RPBE ΔSCF on r²SCAN+rVV10 geometries predicts that an O atom (bonded to C, and to Mo of the surface) of intact adsorbed tricarbonyl(2,3-dimethylbutadiene)ruthenium on half-monolayer (2×1) phase of O in triply coordinated sites on Mo(110) (coverage 0.89 × 10¹⁴ cm⁻²) (remark: not checked against measurements; at best metastable, as a reacted form is lower) has a vacuum-referenced O 1s BE shift (WF of the adsorbate-free surface added) from O bound to C in Ru(DMBD)(CO)₃ vapor of -3.35 eV.
r²SCAN+rVV10 gives a surface O atom (bonded to H and Si, and to Zr of the adsorbate; donating an H bond to O; 1.3 Å below the adsorbate-free surface's top heavy atom; one of 2 alike) beside intact adsorbed ZrCl4 on amorphous SiO2 with 4.1 OH per nm² (coverage 0.69 per nm²) (remark: one small patch, and a learned potential made the glass; the surface is metastable, as it has a lower form) an O-H bond distance of 0.97 Å, an O-Si bond distance of 1.66 Å, a distance from surface O to the bonded Zr atom of the adsorbate of 2.38 Å and a length of the hydrogen bond donated to oxygen, measured between H and the acceptor of 1.99 Å.
r²SCAN-D4//ωB97X-D3(BJ) gives gaseous SiH3(NHtBu) (name: (tert-butylamino)silane) (remark: not checked against measurements) a VIE of 8.47 eV and an IE_ad of 8.08 eV.
LDA predicts that (Gd, F)-codoped TiO₂ in the α-PbO₂ structure (1 Gd_Ti + 1 F_O in 8 f.u.) (lowest-energy configuration found, zero stress) (remark: the same calculation in r2SCAN+rVV10 missed its lab check; the α-PbO2-type cell is partly reconstructed; these methods wrongly put other TiO2 phases below rutile; the α-PbO2-type cell's phonons weren't tested) has an energy with the rutile phase taken as zero of -62.3 meV per formula unit.